Calculated properties

According to DFT (PBE), Ba2ZrSnO6 (P4/mmm) (-1% uniaxial strain along [001]) has an electron effective mass m* of 0.32 m_0.